r²SCAN-D4//ωB97X-D3(BJ) gives the gas-phase DEA reaction MnCl(CO)4 + e⁻ → Mn(CO)4 + Cl⁻ (remark: not checked against measurements; a ground state's spin is unsure) a minimum energy thermochemically required for the reaction at 0 K of 0.23 eV. CCSD(T)//ωB97X-D3(BJ) gives the gas-phase dissociative ionization e⁻ + SiMe3Cl → SiMe2Cl⁺ + CH3 + 2 e⁻ (remark: not checked against measurements) a minimum energy thermochemically required for the reaction at 0 K of 10.70 eV. ωB97M-V//ωB97X-D3(BJ) gives dissociative electron attachment to gas-phase HOCl yielding ClO⁻ + H (remark: not checked against measurements) a minimum energy thermochemically required for the reaction at 0 K of 1.79 eV. ωB97M-V//ωB97X-D3(BJ) predicts that the gas-phase ion-pair formation e⁻ + i-C3F7 → C3F6⁺ + F⁻ + e⁻ (parent molecule: heptafluoroisopropyl radical) (remark: not checked against measurements) has a minimum energy thermochemically required for the reaction at 0 K of 9.80 eV.